Simulation summary

Within HISS, the nitrogen interstitial in m-HfO2 (μ_tot(q = +2) = 1 μB, μ_tot(q = +1) = 0 μB) (remark: such values missed their lab check) is found to have a lattice relaxation energy in charge state +2, starting from the relaxed structure of charge state +1 of 2.01 eV, an electron–phonon coupling strength (Huang–Rhys factor) in charge state +2, from the geometry of charge state +1 of 57, a ħΩ (charge +2, +2/+1 configuration coordinate) of 32 meV, a lattice relaxation energy in charge state +1, starting from the relaxed structure of charge state +2 of 2.13 eV, an electron–phonon coupling strength (Huang–Rhys factor) in charge state +1, from the geometry of charge state +2 of 41 and a ħΩ (charge +1, +2/+1 configuration coordinate) of 50 meV.

A phosphorus-for-silicon substitution in β-Si3N4 in P6_3/m, hexagonal (μ_tot(q = +1) = 0 μB, μ_tot(q = 0) = 1 μB) was studied in DFT (r2SCAN) (remark: one charge is never the lowest (negative U); from an extrapolated curve; such values missed their lab check), where its lattice relaxation energy in charge state 0, starting from the relaxed structure of charge state +1 equals 1.19 eV and its electron–phonon coupling strength (Huang–Rhys factor) in charge state 0, from the geometry of charge state +1 equals 20.